4H-SiC (P6₃mc), P_Si-V_C, hk configuration, Si(h) and C(k) sites, total magnetic moment 1 μ_B for q = 0 and 0 μ_B for q = -1 | DFT-HSE06 (remark: such values missed their lab check) | emission width at 0 K (hole capture at charge -1): 0.35 eV
monoclinic HfO₂ (P2₁/c), S_O-V_O, at O sites with 3 Hf neighbors (average 2.08 Å) and 3 Hf neighbors (average 2.08 Å), spin moment 1 μB in the +1 charge state and 0 μB in the 0 charge state, with the 0 charge state in a metastable structure | DD-r2SCAN (remark: such values missed their lab check) | emission width at 0 K (electron capture at charge +1): 0.44 eV